{"compound": "trigonal AlC3Ti2V2", "space_group": "P3m1, trigonal", "method": "r2SCAN meta-GGA", "shear modulus [GPa]": 160, "Young's modulus [GPa]": 381}
{"compound": "hexagonal C6CdSe2Tl2", "space_group": "P63mc, hexagonal", "method": "r²SCAN+rVV10", "shear modulus [GPa]": 33.7, "Young's modulus [GPa]": 85.1}
{"compound": "monoclinic BrEu2F2I", "space_group": "P21/m, monoclinic", "method": "r²SCAN+rVV10", "shear modulus [GPa]": 18, "Young's modulus [GPa]": 45}
{"compound": "cubic HTlYb3", "space_group": "Pm-3m, cubic", "method": "r2SCAN meta-GGA", "shear modulus [GPa]": 28.2, "Young's modulus [GPa]": 69}
{"compound": "monoclinic O2Zr", "space_group": "P21/c, monoclinic", "experiment": "shear modulus = 97 GPa (monoclinic, polycrystal, extrapolated to zero porosity), Young's modulus = 244 GPa (monoclinic, polycrystal, 298 K)", "method": "r2SCAN meta-GGA", "shear modulus [GPa]": 92, "Young's modulus [GPa]": 237}
{"compound": "AuV2S4", "space_group": "Imm2", "method": "r2SCAN meta-GGA", "shear modulus [GPa]": 30, "Young's modulus [GPa]": 76}
{"compound": "orthorhombic FePTi", "space_group": "Pnma, orthorhombic", "method": "DFT (PBE)", "shear modulus [GPa]": 126.9, "Young's modulus [GPa]": 318}
{"compound": "tetragonal Au3Mg", "space_group": "I4/mmm, tetragonal", "method": "r2SCAN meta-GGA", "shear modulus [GPa]": 35, "Young's modulus [GPa]": 97}
{"compound": "orthorhombic EuI2", "space_group": "Pnma, orthorhombic", "method": "r²SCAN+rVV10", "shear modulus [GPa]": 10, "Young's modulus [GPa]": 27}
{"compound": "rhombohedral AlF6Li3", "space_group": "R3, rhombohedral", "method": "DFT (PBE)", "shear modulus [GPa]": 27, "Young's modulus [GPa]": 71}
{"compound": "YbGaGe", "space_group": "P63/mmc", "method": "r2SCAN meta-GGA", "shear modulus [GPa]": 37.9, "Young's modulus [GPa]": 94}
{"compound": "orthorhombic Li2O3Si", "space_group": "Cmc21, orthorhombic", "method": "r2SCAN meta-GGA", "shear modulus [GPa]": 55.2, "Young's modulus [GPa]": 135}
{"compound": "hexagonal CoSnZr", "space_group": "P-62m, hexagonal", "method": "r2SCAN meta-GGA", "shear modulus [GPa]": 78, "Young's modulus [GPa]": 197}
{"compound": "antifluorite Rb2S", "method": "r²SCAN+rVV10", "shear modulus [GPa]": 8, "Young's modulus [GPa]": 20}
{"compound": "GdRh2", "space_group": "Fd-3m", "method": "r2SCAN meta-GGA", "shear modulus [GPa]": 62, "Young's modulus [GPa]": 165}
{"compound": "trigonal Bi2La2Pb2Pt3", "space_group": "P3m1, trigonal", "method": "r²SCAN+rVV10", "shear modulus [GPa]": 24, "Young's modulus [GPa]": 65}
{"compound": "hexagonal InSrZn", "space_group": "P63/mmc, hexagonal", "method": "r2SCAN meta-GGA", "shear modulus [GPa]": 25, "Young's modulus [GPa]": 61}
{"compound": "orthorhombic LiPoTl", "space_group": "Pnma, orthorhombic", "method": "r²SCAN+rVV10", "shear modulus [GPa]": 12, "Young's modulus [GPa]": 30.9}
{"compound": "trigonal CaF6NaSc", "space_group": "P-3, trigonal", "method": "r2SCAN meta-GGA", "shear modulus [GPa]": 48.4, "Young's modulus [GPa]": 125}
{"compound": "CrFeCoSi", "space_group": "F-43m", "method": "r2SCAN meta-GGA", "shear modulus [GPa]": 95, "Young's modulus [GPa]": 252}
{"compound": "Sc3Ni2ZnAl3", "space_group": "P-6", "method": "r2SCAN meta-GGA", "shear modulus [GPa]": 49, "Young's modulus [GPa]": 128}
{"compound": "tetragonal CeO4Si", "space_group": "I41/amd, tetragonal", "method": "DFT (PBE)", "shear modulus [GPa]": 56, "Young's modulus [GPa]": 150}
{"compound": "hexagonal Mo2N3V", "space_group": "P-6m2, hexagonal", "method": "r2SCAN meta-GGA", "shear modulus [GPa]": 258, "Young's modulus [GPa]": 628}
{"compound": "hexagonal Ga3Ir2Th3Zn", "space_group": "P-62m, hexagonal", "system": "NSP calculation", "method": "r2SCAN meta-GGA", "shear modulus [GPa]": 47, "Young's modulus [GPa]": 125}